First-principles data

formula, theory, electron–phonon contribution to dE_g/dT near 300 K (lattice held fixed) [meV/K], clamped-ion dielectric permittivity within GGA-PBEsol, static dielectric constant (PBEsol), mean polar-mode phonon energy ħω from DFT-PBEsol [meV], expt.
cubic perovskite TlMgF3, DFT-PBEsol, -1.271, 3.2, 15.8, 40, -
cubic BaF2, DFT-PBEsol, -1.865, 2.4, 9.2, 40, "electronic permittivity = 2.16, static permittivity = 7.32 (292 K, 500 Hz to 100 GHz)"